When the etch step (*O)3Si(OH) + H2O(g) → (*O)2Si(OH)2 + *OH (H2O breaking the Si-O back bond, with a neighbouring group of the surface as the proton's relay) on (101) face of α-cristobalite SiO2 carrying 4.9 NH2 per nm² (computational cell spanning 1.63 nm² in the surface plane) is calculated with transition-state theory on rev-vdW-DF2//r²SCAN+rVV10 (remark: r2SCAN+rVV10 missed its lab check on barriers; a higher saddle may lie on the way; the surface is metastable, as it has a lower form), the log10 reaction rate (s⁻¹ per free site, from gas, 1 Torr, 25 °C) is -18.3, the log10 reaction rate (s⁻¹ per free site, from gas, 1 Torr, 250 °C) is -9.7, the log10 reaction rate (s⁻¹ per free site, from gas, 1 Torr, 600 °C) is -5.0, the base-10 logarithm of the first-order rate constant in s⁻¹ for reaction of the adsorbed reactant at 25 °C is -14.8, the base-10 logarithm of the first-order rate constant in s⁻¹ for reaction of the adsorbed reactant at 250 °C is -3.0 and the base-10 logarithm of the first-order rate constant in s⁻¹ for reaction of the adsorbed reactant at 600 °C is 3.3. When the etch step (*Ge)(*GeF)GeF2 + HCl(g) → (*Ge)GeClF2 + *GeHF (HCl breaking the Ge-Ge chain bond; once the site has reacted with 1 F2) on F-terminated Ge(110) (one F per surface Ge atom) (computational cell spanning 1.36 nm² in the surface plane) is calculated with transition-state theory on rev-vdW-DF2//r²SCAN+rVV10 (remark: r2SCAN+rVV10 missed its lab check on barriers), the log10 reaction rate (s⁻¹ per free site, from gas, 1 Torr, 25 °C) is -6.5, the log10 reaction rate (s⁻¹ per free site, from gas, 1 Torr, 250 °C) is -2.3, the log10 reaction rate (s⁻¹ per free site, from gas, 1 Torr, 600 °C) is 0.1, the base-10 logarithm of the first-order rate constant in s⁻¹ for reaction of the adsorbed reactant at 25 °C is -2.3, the base-10 logarithm of the first-order rate constant in s⁻¹ for reaction of the adsorbed reactant at 250 °C is 4.1 and the base-10 logarithm of the first-order rate constant in s⁻¹ for reaction of the adsorbed reactant at 600 °C is 7.5. When the etch step H2O2(g) → H2O (near the surface, with no covalent bond to it) + O (on the site's neighbour Si and a further Si), with the surface's Si-Si parted (the first reaction of H2O2 near the C-Si back bond of (*Si)2(*SiH)CH; C in place of the reacting Si atom) on (2×1)-reconstructed Si(100) surface with each dimer atom capped by a single H (computational cell spanning 1.18 nm² in the surface plane) is calculated with transition-state theory on rev-vdW-DF2//r²SCAN+rVV10 (remark: r2SCAN+rVV10 missed its lab check on barriers; another bond may react more easily), the log10 reaction rate (s⁻¹ per free site, from gas, 1 Torr, 25 °C) is 1.5, the log10 reaction rate (s⁻¹ per free site, from gas, 1 Torr, 250 °C) is 1.9, the log10 reaction rate (s⁻¹ per free site, from gas, 1 Torr, 600 °C) is 2.4, the base-10 logarithm of the first-order rate constant in s⁻¹ for reaction of the adsorbed reactant at 25 °C is 5.8, the base-10 logarithm of the first-order rate constant in s⁻¹ for reaction of the adsorbed reactant at 250 °C is 8.5 and the base-10 logarithm of the first-order rate constant in s⁻¹ for reaction of the adsorbed reactant at 600 °C is 9.9. When the reaction O-H* + SiF4 → O-SiF3* + HF (first ligand exchange) on hydroxylated α-Al2O3(0001), with 15.3 bridging OH per nm² (calculated in a cell of 1.37 square nanometers) is calculated with transition-state theory on HSE06-D3(BJ)//r²SCAN+rVV10 (remark: r2SCAN+rVV10 missed its lab check on barriers; a lower path may exist; the products lie above the transition state), the log10 reaction rate (s⁻¹ per free site, from the gas, 1 Torr, 400 °C) is 4.5, the log10 of the first-order rate constant in s⁻¹ for barrier crossing from the adsorbed state at 100 °C is 8.4, the log10 of the first-order rate constant in s⁻¹ for barrier crossing from the adsorbed state at 200 °C is 9.3, the log10 of the first-order rate constant in s⁻¹ for barrier crossing from the adsorbed state at 300 °C is 9.9 and the log10 of the first-order rate constant in s⁻¹ for barrier crossing from the adsorbed state at 400 °C is 10.4. When the etch step Cl2(g) → 2 Cl (together on the site's own Si), with the surface's Ge-Si (the named bond) and Si-Cl parted, and Ge-Cl formed (the first reaction of Cl2 near the Si-Ge back bond of (*Ge)(*Si)SiCl2; once the site has reacted with 1 Cl2) on Si0.5Ge0.5(100)(2×1) with one Cl per dimer atom (simulation cell with a 1.22 nm² cross-section parallel to the surface) is calculated with transition-state theory on r²SCAN+rVV10 (remark: this method missed its lab check on barriers; a higher saddle may lie on the way; another bond may react more easily; includes the strain of a crowded layer; one random arrangement of the alloy), the log10 of the rate per empty site in s⁻¹ for gas-phase reactant at 1 Torr crossing the barrier at 25 °C is -7.3, the log10 of the rate per empty site in s⁻¹ for gas-phase reactant at 1 Torr crossing the barrier at 250 °C is -3.1, the log10 of the rate per empty site in s⁻¹ for gas-phase reactant at 1 Torr crossing the barrier at 600 °C is -0.7, the log10 of the first-order rate constant in s⁻¹ for reaction of the adsorbed reactant at 25 °C is -0.8 and the log10 of the first-order rate constant in s⁻¹ for reaction of the adsorbed reactant at 250 °C is 4.5. When the reaction N-SiH2Me* + NH3 → N-SiHMe(NH2)* + H2 (co-reactant's ligand exchange; following N-H* + SiH3Me → N-SiH2Me* + H2; the grafted Si is bonded to one NH of the surface) on β-Si3N4(0001) with respective NH2 and NH surface densities of 6.0 and 6.0 nm⁻² (calculated in a cell of 1.50 square nanometers) is calculated with transition-state theory on HSE06-D3(BJ)//r²SCAN+rVV10 with a CCSD(T) cluster correction (remark: r2SCAN+rVV10 missed its lab check on barriers), the log10 reaction rate (s⁻¹ per free site, from the gas, 1 Torr, 100 °C) is -18.5, the log10 reaction rate (s⁻¹ per free site, from the gas, 1 Torr, 200 °C) is -14.3, the log10 reaction rate (s⁻¹ per free site, from the gas, 1 Torr, 300 °C) is -11.6, the log10 reaction rate (s⁻¹ per free site, from the gas, 1 Torr, 400 °C) is -9.6, the log10 of the first-order rate constant in s⁻¹ for barrier crossing from the adsorbed state at 100 °C is -11.5 and the log10 of the first-order rate constant in s⁻¹ for barrier crossing from the adsorbed state at 200 °C is -6.6.